[r²SCAN+rVV10] trigonal I7Nb3Se (#156): distance between the nearest niobium and selenium atoms = 2.53 angstrom, distance between the nearest niobium and iodine atoms = 2.74 angstrom
[r²SCAN+rVV10] monoclinic SeTeTi (#10): distance between the nearest titanium and selenium atoms = 2.56 angstrom, distance between the nearest titanium and tellurium atoms = 2.76 angstrom
[r²SCAN] GdY15O24 (C2): distance between the nearest yttrium and oxygen atoms = 2.25 angstrom, distance between the nearest gadolinium and oxygen atoms = 2.28 angstrom
[r²SCAN] monoclinic ordered In0.25Al0.75N (#8): distance between the nearest aluminum and nitrogen atoms = 1.85 angstrom, distance between the nearest indium and nitrogen atoms = 2.08 angstrom
[r²SCAN] β-iron tetraphosphide (#15): distance between the nearest iron and phosphorus atoms = 2.18 angstrom, P–P nearest-neighbor distance = 2.18 angstrom
[r²SCAN] δ-WN (P-6m2): distance between the nearest tungsten and nitrogen atoms = 2.19 angstrom
[r²SCAN+U+rVV10] O1-nickel dioxide (#164): distance between the nearest nickel and oxygen atoms = 1.86 angstrom
[r²SCAN+rVV10] monoclinic CrNaP2Se6 (#5): P–P nearest-neighbor distance = 2.20 angstrom, distance between the nearest phosphorus and selenium atoms = 2.21 angstrom, distance between the nearest chromium and selenium atoms = 2.56 angstrom, distance between the nearest sodium and selenium atoms = 2.91 angstrom
[r²SCAN+rVV10] Sr2Au (C2/m): Au–Au nearest-neighbor distance = 3.05 angstrom, distance between the nearest strontium and gold atoms = 3.18 angstrom
[r²SCAN+U] monoclinic FeMoO4 (iron(II) molybdate) (#13): distance between the nearest molybdenum and oxygen atoms = 1.78 angstrom, distance between the nearest iron and oxygen atoms = 2.04 angstrom
[r²SCAN+rVV10] triclinic C10H8MnN6O4S2 (#2): distance between the nearest carbon and hydrogen atoms = 1.08 angstrom, distance between the nearest carbon and nitrogen atoms = 1.18 angstrom, distance between the nearest oxygen and nitrogen atoms = 1.30 angstrom, distance between the nearest carbon and sulfur atoms = 1.61 angstrom, distance between the nearest manganese and nitrogen atoms = 2.06 angstrom
[r²SCAN+rVV10] monoclinic HfS6Te2 (#12): distance between the nearest hafnium and sulfur atoms = 2.54 angstrom, distance between the nearest tellurium and sulfur atoms = 2.61 angstrom
[r²SCAN] trigonal I6Li2O18Pt (#143): distance between the nearest iodine and oxygen atoms = 1.79 angstrom, distance between the nearest platinum and oxygen atoms = 2.00 angstrom, distance between the nearest lithium and oxygen atoms = 2.11 angstrom
[r²SCAN] monoclinic B3C4Gd4 (#10): distance between the nearest boron and carbon atoms = 1.46 angstrom, distance between the nearest gadolinium and carbon atoms = 2.29 angstrom
[r²SCAN+rVV10] wurtz-kesterite Ag2CdS4Sn: distance between the nearest tin and sulfur atoms = 2.41 angstrom, distance between the nearest silver and sulfur atoms = 2.52 angstrom, distance between the nearest cadmium and sulfur atoms = 2.52 angstrom
[r²SCAN+rVV10] Hg3CdBr8 (R-3m): distance between the nearest cadmium and bromine atoms = 2.79 angstrom, distance between the nearest mercury and bromine atoms = 2.81 angstrom